Computed values

PET-OMat-S (machine-learned potential) gives LaNiRuAl2 (space group P4/nmm) a lowest optical phonon at the zone centre (negative if imaginary) of 51.20 cm⁻¹.
PET-MAD-S 1.6 (machine-learned potential) gives rhombohedral Sn₇Ge₆Si (space group R3m) a bulk modulus of 50 GPa.
HSEsol predicts that orthorhombic Mn₃In₂Si (space group Cmmm) (remark: doubtful: the cells may differ in a second way, such as a distortion that only some of them made, so their differences needn't come from the stated change) has a magnetic moment of 2.04 μB/atom.
PET-MAD-S 1.6 (machine-learned potential) gives tetragonal InAu₂Sb (space group P4/mmm) a volume of 23.0 Å³/atom.
DFT-r2SCAN predicts that C10H8Br2Cl2Sb2Pt (space group P-1) has a calculated band gap of 0.44 eV.
DFT-PBEsol predicts that Heusler FeCo₂Ge (space group Fm3̄m) ((110) biaxial strain, ε = -1%) has a calculated band gap of 0.00 eV.
DFT-r2SCAN gives orthorhombic Mn₃NP (space group Cmcm) (remark: doubtful) a lowest optical phonon at the zone centre (negative if imaginary) of 142.1 cm⁻¹.
r²SCAN+D3(BJ) predicts that orthorhombic CBr₃F (space group Pnma) (remark: without LO-TO splitting) has a highest zone-center phonon of 1066 cm-1.
DFT-r2SCAN gives monoclinic Ga₄PAsSb₂ (space group Cm) a calculated band gap of 0.00 eV.
DFT-HSE06 predicts that tetragonal Mg₂Cd₃Se₅ (space group I4̄m2) has an elastic constant C33 of 61.09 GPa, an elastic constant C44 of 24.19 GPa, a Poisson's ratio (Hill average) of 0.348, a longitudinal speed of sound in a polycrystal of 3.937 km/s, a transverse speed of sound in a polycrystal of 1.903 km/s and an elastic Debye temperature of 209.9 K.
PBEsol+DMFT gives Co2Pd6Ni (space group Fmmm) a calculated band gap of 0.00 eV.
MACE-MPA-0 (machine-learned potential) gives tetragonal Zn₅Cu (space group P4/mmm) a formation energy of -0.02 eV/atom.